Computed values

We ran PBEsol ΔSCF on r²SCAN+rVV10 geometries on a surface Mo atom (bonded to 10 Mo, and to W of the adsorbate; level with the adsorbate-free surface's top heavy atom; one of 2 alike) beside the adsorbed product of the step WF4* → WF3* + F* (earlier: WF6 dissociates at its bond to F, then the fragment gives F to the face) on clean Mo(110) surface (coverage 0.89 × 10¹⁴ cm⁻²) (remark: its lab check passed, but had no case like this; the product may have lower forms) and found that its Mo 3d5/2 BE (vs. E$_{F}$, one-point calibration to experiment) is 227.55 eV and its ΔE$_{B}$(Mo 3d5/2) relative to the substrate line is -0.35 eV.